Calculated properties

r2SCAN molecular dynamics gives the recoil ejection of Cl from the surface of aminated monoclinic HfO2(001), with 3.8 bridging NH2 and 3.8 bridging OH per nm², then modified (added HCl: 5.7 per nm²) (kick along the outward normal to the Cl atom, which has no covalent bonds to the surface and lies 0.08 Å below the highest atom, 1.06 nm² cell at 0 K, one trajectory after a recoil of 1.248 eV, the departing fragment being the kicked atoms with any ligands that hung on them, less any that have broken away) (remark: may be off, as the trajectory didn't conserve energy well) a surface-ward force on the departing fragment at 20.8 fs of 0.54 eV/Å, a surface-ward force on the departing fragment at 41.8 fs of 0.70 eV/Å, a surface-ward force on the departing fragment at 70.3 fs of 0.62 eV/Å, a surface-ward force on the departing fragment at 104.8 fs of -0.40 eV/Å, a surface-ward force on the departing fragment at 136.3 fs of 0.82 eV/Å and a surface-ward force on the departing fragment at 179.8 fs of 0.11 eV/Å. r2SCAN molecular dynamics predicts that the recoil ejection of TiF from the surface of fluorinated anatase TiO2(101), with 5.2 terminal F and 5.2 bridging F per nm² (collective outward surface-normal recoil of 24.8 eV on TiF with its co-shared ligands, 5 Ti-O and 1 F-Ti substrate bonds, Ti 2.80 Å below the highest atom, 1.16 nm² cell, 0 K, one trajectory, ejecta = kicked atoms and ligands that came along, less those that separated) has a surface-ward force on the departing fragment at 58.51 fs of 3.54 eV/Å, a surface-ward force on the departing fragment at 73.94 fs of 2.02 eV/Å, a surface-ward force on the departing fragment at 89.27 fs of 2.59 eV/Å, a surface-ward force on the departing fragment at 109.56 fs of -0.14 eV/Å and a surface-ward force on the departing fragment at 130.07 fs of -0.29 eV/Å. r2SCAN molecular dynamics predicts that the recoil ejection of Si from the surface of α-cristobalite SiO2(101) with 4.9 silicon–hydrogen bonds per nm² (kick along the outward normal to the Si atom, which has 4 Si-O bonds to the surface and lies 2.36 Å below the highest atom, 1.63 nm² cell at 0 K, one trajectory after a recoil of 30.41 eV, the departing fragment being the kicked atoms with any ligands that hung on them, less any that have broken away) has a surface-ward force on the departing fragment at 3.82 fs of 13.36 eV/Å, a surface-ward force on the departing fragment at 8.07 fs of 4.55 eV/Å, a surface-ward force on the departing fragment at 11.82 fs of 6.81 eV/Å, a surface-ward force on the departing fragment at 16.7 fs of 7.55 eV/Å, a surface-ward force on the departing fragment at 22.28 fs of 6.67 eV/Å and a surface-ward force on the departing fragment at 28.88 fs of 6.20 eV/Å.